Simulation summary

* thortveitite-type Sc2Ge2O7: SevenNet-0 (machine-learned potential) formation energy -2.59 eV per atom
* Cu2CdSnSeSTe2 (Cm): DFT-HSE06 formation energy -0.41 eV per atom
* Y4Si3Ge (Cm): DFT (LDA) (remark: doubtful: it includes the strain energy of another functional's geometry) formation energy -0.93 eV per atom
* TaW2Mo2 (I4/mmm): PBEsol+SOC (remark: doubtful: it includes the strain energy of another functional's geometry) formation energy -0.06 eV per atom
* Hf2Zr4Ga3N3 (P1): DFT-HSE06 formation energy -1.21 eV per atom
* AgPtCuAl (Pmmm): DFT-r2SCAN formation energy -0.37 eV per atom
* CsPdI3 (C2/m): DFT-r2SCAN formation energy -1.03 eV per atom
* HfTaW2Mo4 (P4/mmm): DFT (LDA) (remark: doubtful: it includes the strain energy of another functional's geometry) formation energy -0.11 eV per atom